PtCo3Pd4Fe (Cm); DFT-PBEsol; mean distance from Pt to its 12 nearest neighbours: 2.654 Å; mean distance from Co to its 12 nearest neighbours: 2.643 Å
CuZnGaSe3 (Cm); HISS; calculated smallest direct gap: 1.616 eV
Ag3Pd (P63/mmc), Pt substitutional on Ag, substituted fraction x = 1/18; DFT-r2SCAN; substitution energy: 0.18 eV
SnPb3Se4(1 0 0) surface (I4/mmm), film 9.1 angstroms in thickness; DFT-PBEsol; ionization potential: 4.15 eV
Ta3Mo3C4 (P4mm), (110) surface, 8.8 Å film; DFT-HSE06; calculated band gap: 0.00 eV
Ni3Co2Fe3(1 1 0) surface (P4mm), film 6.9 angstroms in thickness; DFT-PBEsol; density of states within about 0.2 eV of the Fermi level: 1.105 states/eV per atom; spin polarisation near the Fermi level: -65.76 %; largest spin moment on one atom: 2.965 μB
Co2Sc5 (C2/c); DFT-PBEsol; formation energy: -0.25 eV/atom
Ni3Mg5O8 (R-3m), neutral vacancy on the O sublattice (next to 4 Mg and 2 Ni), 32 atoms per supercell, pure elements as reference; DFT-PBEsol; formation energy: 4.79 eV